compound, space group, case, functional, calculated E_gap [eV]
MgCdS2, "Pmc2_1, orthorhombic", "(010) facet, 14.1 Å film", HISS, 3.78